DFT results

YSc5Au6 (Immm) | r2SCAN meta-GGA | absorption cross section per unit volume of a small sphere in water from 400 to 700 nm 26 μm²/μm³ | absorption cross section per unit volume of a small sphere in water from 700 to 1350 nm 8.6 μm²/μm³
MnFe6Ge6 (P6/mmm) | r2SCAN meta-GGA | real part of the dielectric function at 633 nm -1.8 | imaginary part of the dielectric function at 633 nm 18
SrBiMn2O6 (I4mm) | r2SCAN+U | magnetic moment per atom 0.70 μB per atom
Sr2TcH6 (Fm-3m) | r2SCAN meta-GGA | mean Bader basin volume V_Bader of Sr 18.6 Å3 | mean Bader basin volume V_Bader of Tc 17.3 Å3 | mean Bader basin volume V_Bader of H 9.9 Å3
ZrNiZn5 (P4/mmm) | r2SCAN meta-GGA | shear modulus 55.1 GPa | Young's modulus 142 GPa | Poisson ratio (ν) 0.28 | mass per unit volume 7.28 g/cm3 | bulk modulus (K) 109 GPa | universal anisotropy factor AU 0.97
K2MnBr4Cl2 (I4/mmm) | r2SCAN+U+rVV10 | calculated smallest direct gap 0.40 eV
Y3VPt12 (P4/mmm) | r2SCAN meta-GGA | unscreened plasma frequency 3.55 eV | root mean square (RMS) electron velocity on the Fermi surface 3.39 ×10⁵ m/s | bulk resistivity × electron mean free path 15.4 ×10⁻¹⁶ Ω m² | ħω_p,min 2.61 eV | ħω_p (max) 3.93 eV | resistivity–mean free path product along the best axis 12.4 ×10⁻¹⁶ Ω m²
La8FeCo2 (C2/m) | r2SCAN meta-GGA | La 5d partial density of states at the Fermi level per eV per La atom 0.82 | La 4f partial density of states at the Fermi level per eV per La atom 0.082 | Fe 3d partial density of states at the Fermi level per eV per Fe atom 0.64 | Co 3d partial density of states at the Fermi level per eV per Co atom 0.46
NaLi3SiO4 (I41/a) | r2SCAN shifted to the HSE06 gap | direct optical absorption onset E_onset at 1 μm⁻¹ 7.18 eV | calculated absorption onset energy minus bandgap 0.71 eV | direct optical absorption onset E_onset at 10 μm⁻¹ 7.58 eV | direct optical absorption coefficient α at λ = 589 nm 0.00 per μm | maximum theoretical PV efficiency for a 0.5-micrometer-thick absorber (direct absorption only) 0.0 %
Tl3Sr2USe6 (C2/m) | r2SCAN+rVV10 | energy separation to the next valence band of the same spin 0.09 eV
CaScMg (P4/nmm) | r2SCAN meta-GGA | average net Bader charge per Ca atom 0.93 e | average net Bader charge per Mg atom -1.38 e
Bi2TiO5 (Cmcm) | HSE06 hybrid DFT | calculated band gap 2.73 eV
Pd2SbTe2 (P63/mmc) | r2SCAN+rVV10 | elastic stiffness constant C11 121 GPa | elastic stiffness constant C12 77.2 GPa | elastic stiffness constant C13 42.2 GPa | elastic stiffness constant C33 86.5 GPa | elastic stiffness constant C44 34.9 GPa
TbPtGe2 (Immm) | r2SCAN meta-GGA | elastic stiffness constant C44 73.7 GPa | elastic stiffness constant C55 41.7 GPa | elastic stiffness constant C66 59.6 GPa
Ni2CuGa2 (P4/mbm) | r2SCAN meta-GGA | ε″ (interband, 3 eV) 12 | ε″ (interband, 5 eV) 11
BaCu2CdF8 (I422) | r2SCAN+U | energy above the hull (EAH) 35 meV/atom | mass per unit volume 5.19 g/cm3